DFT results

reaction Ru(EtCp)(dmpd)* → Ru(EtCp)* + dmpd* on Ru(0001) precovered with 3.8 NH per nm², 1.59 nm² cell, dmpd: 2,4-dimethylpentadienyl by r2SCAN+rVV10//rev-vdW-DF2 (remark: the same calculation in rev-vdW-DF2 missed its lab check on clean surfaces' barriers; the barrier may be too high, as the path starts above the reactants' lowest state; the path may rise further; only an estimate, as no saddle converged) => E_TS − E_IS, with the adsorbed reactant as initial state 1.58 eV, apparent activation energy relative to the gas-phase reactant 0.35 eV